First-principles data

compound & system & method & remark & log10 of the rate constant of crossing the barrier in s⁻¹ (from the adsorbed state, 25 °C) & log10 of the rate constant of crossing the barrier in s⁻¹ (from the adsorbed state, 250 °C) & log10 of the rate constant of crossing the barrier in s⁻¹ (from the adsorbed state, 600 °C) \\
\hline
amorphous SiO₂ surface with a coverage of 4.1 OH/nm² & etch step (*O)2SiF2 + HF(g) + iPrOH(g) → (*O)SiF3 + *OH + CH3(CH(CH3)(OH))(g) (HF breaking the Si-O back bond, with iPrOH as the proton's relay; once the site has reacted with 1 HF), at the Si that starts bonded to F at 1.57, F at 1.58, O at 1.60 and O at 1.61 Å, whose 1.61 Å bond breaks, 1.45 nm² cell & transition-state theory on HSE06-D3(BJ)//r2SCAN+rVV10 & r2SCAN+rVV10 missed its lab check on barriers; one patch of a glass that a learned potential made; one site of one small amorphous model; the products lie above the transition state; the surface is metastable, as it has a lower form & 1.9 & 6.6 & 9.1 \\